At the HSE12s level, SrCu4Sn2 (space group I4/mcm, #140) (+1.2% (001) biaxial strain) shows a calculated band gap of 0.0 eV.
At the LDA level, PtNb2S6 (space group C2/m, #12) (at a pressure of 2 GPa) shows a density of states within about 0.2 eV of the Fermi level of 0.177 states/eV per atom.
According to PET-MAD-S 1.6 (machine-learned potential), ordered AlAs0.375Sb0.625 (space group R3m, #160) (at a pressure of 4 GPa) has a volume of 25 Å³/atom.
At the r2SCAN+D4 level, BiOF (space group R-3m) (+4.5% shear strain between [1-100] and [0001]) shows an energy relative to the unstrained cell of 3.310 meV/atom and a shear stress of 1.550 GPa.
At the HSE06 level, PbZn3Te4 (space group R3m, #160) shows a calculated smallest direct gap of 1.877 eV.
According to r2SCANh, scheelite-type BaWO4 (space group I41/a) (+4.5% shear strain between [001] and [110]) has a calculated band gap of 6.1 eV.
At the HSE06+D3(BJ) level, Ti3VS3Se5 (space group P3m1, #156) (-1.5% [1-100] uniaxial strain) shows a calculated band gap of 0.0 eV.
According to SevenNet-l3i5 (machine-learned potential), TiCoAl (space group P-62m, #189) has a shear modulus (Hill average) of 37.54 GPa, a Young's modulus (Hill average) of 105.2 GPa, an elastic constant C11 of 251.9 GPa, an elastic constant C12 of 213.4 GPa, an elastic constant C13 of 132.4 GPa and an elastic constant C33 of 200.8 GPa.